{"compound": "Ru growth on Ru(10-15) by thermal ALD, half-cycle A: Ru(Me-amd)2(CO)2, half-cycle B: B2H6", "system": "doses: 10 Pa for 2 s then 100 Pa for 10 s, with 5 s purges, Me-amd: N,N'-dimethylacetamidinate", "method": "a mean-field microkinetic model on optB88-vdW//rev-vdW-DF2 (worse than guessing on published processes)", "remark": "this model missed its lab check; every site acts as a step edge in the model; the precursor already loosens a ligand as it lands; the model has no sink for the precursor's carbon, so any that stays limits growth; saturation is unsure, as dense layers rebuild the surface; self-limited growth, with solid BN favoured; growth that counts as self-limited may still rise with the dose; the cycles swing, perhaps falsely, and their mean is taken", "net Ru gain per ALD cycle at a substrate temperature of 100 °C [atoms/nm²]": 0.46}